Calculated properties

Crystal	System	Functional	Remark	Chemical shift ΔE_b of the bromine 3d5/2 binding energy relative to bromine bonded to silicon in SiBr4 vapour [eV]
bare, unpassivated (-111) surface of the monoclinic polymorph of HfO2	Br atom (bonded to 2 Hf of the surface) of reacted SiBr4 (split into Br3Si (on Hf and O) and Br (on Hf)), surface coverage 0.76 nm⁻²	HSE06 ΔSCF on r2SCAN+rVV10 geometries	not checked against measurements; other products may be lower	-2.99